We ran r2SCAN meta-GGA on neutral copper in an interstitial position (Cuᵢ) in Rb₄Fe₂S₅ in #2 (44-atom cell, from the pure elements) (remark: not the ground state; doubtful) and found that its ΔEf is -0.89 eV.

We ran DFT (PBEsol) on a neutral germanium-on-scandium antisite (Ge_{Sc}) (next to 1 As, 2 Ge and 3 Te) in Sc₄GeAsTe₂ in #10 (32-atom cell, from the pure elements) and found that its ΔEf is 2.57 eV.